PET-MAD-S 1.6 (machine-learned potential) run on Li2AlGaTe4 [I-4] finished: elastic Debye temperature = 194.5 K
DFT-r2SCAN run on La3PtCu [C2/m], (010) surface, 8.1 Å film finished: mean distance to the nearest neighbour = 2.768 Å, distance between the film's outermost nuclei = 6.298 Å, shortest distance between two atoms = 2.469 Å
SevenNet-l3i5 (machine-learned potential) run on SrCaF2 [R-3m] finished: formation energy = -2.87 eV per atom
DFT-r2SCAN run on disodium hexafluoroiridate [P-31m], neutral iridium self-interstitial, calculated in a cell of 27 atoms finished: largest shift of a host atom = 1.868 Å
HISS run on Sb2Te3 [P-3m1], sheet, 3 layers finished: computed band gap = 0.82 eV [expt.: Sb2Te3 (phase not stated): band gap 0.3 eV (approximate value, p-type)]
DFT-HSE06 run on (100)-oriented Rb5H3Cl2 surface [C2/m], 6.2 Å thick layer finished: surface energy = 0.27 J/m²
DFT-r2SCAN run on Pd2CuAl [I4/mmm], (100) surface, 12.0 Å film finished: computed band gap = 0.00 eV
OFR2 run on HfZrSn [Pnma], neutral vacancy on the tin sublattice, calculated in a cell of 24 atoms finished: density of states within about 0.4 eV of the Fermi level = 0.938 states/eV per atom
DFT (LDA) run on Ni6TiSi3Ge [Amm2] (remark: doubtful: it includes the strain energy of another functional's geometry) finished: energy of mixing from Ni6TiGe4 and Ni6TiSi4 in the P-6m2 structure = -6.288 meV/atom
r2SCAN+rVV10 run on Sn2NiF6 [P-3], sheet, 1 layer finished: ionization potential = 7.04 eV
MS2 run on Ti7C2N5 [C2/m], P substituting for N (site 2 of 3), 20% P finished: density of states within about 0.4 eV of the Fermi level = 0.392 states/eV per atom
r2SCAN+D3(BJ) run on NbTeBr3 [P2/c], neutral Br vacancy (site 1 of 3), 40-atom cell, from the pure elements finished: formation energy = 2.73 eV
DFT (LDA) run on MgNiZn11 [P-1] (remark: doubtful: the k-mesh, or the interpolation on it, may be too coarse) finished: density of states within about 0.4 eV of the Fermi level = 0.293 states/eV per atom
DFT-r2SCAN run on (100)-oriented Ta3Ge2 surface [P4/mbm], 6.8 Å thick layer finished: surface energy = 2.25 J/m²
PET-MAD-S 1.6 (machine-learned potential) run on (10-11)-oriented BaCu4P2 surface [R-3m], 3.4 Å thick layer finished: surface energy = 1.11 J/m²
DFT-HSE06 run on MnCl4 [P2/c], neutral Cl interstitial, 30-atom cell finished: computed widest gap near the Fermi level = 1.421 eV, computed gap between filled and empty levels = 1.421 eV, net spin moment of the cell = 19 μB, largest spin moment on one atom = 3.746 μB